Calculations on the gas-phase reaction W(NMe2)5 → WH(NMe2)4 + MeN=CH2 with PBE0-D3(BJ) yield a magnitude of the transition state's imaginary frequency of 142 cm-1, a C-H distance in the transition state (breaking bond) of 2.058 Å, a W-N distance in the transition state (breaking bond) of 2.445 Å and a W-H distance in the transition state (forming bond) of 1.806 Å. With r2SCAN meta-GGA, we obtain for an O atom (bonded to 3 Ga; 2.50 Å from the defect) (the lower in coupling of 2 such) at interstitial H (charge -1; as H on metal; nearest metals Ga at 1.5 Å, Ga at 1.9 Å, Ga at 2.9 Å, Ga at 3.2 Å and Ga at 3.3 Å) in amorphous Ga2O3 (remark: such values missed their lab check; a learned potential made the glass; usually not the lowest form at this charge) a quadrupole coupling C_Q of ¹⁷O of 5.85 MHz and a field-gradient asymmetry η of 0.47.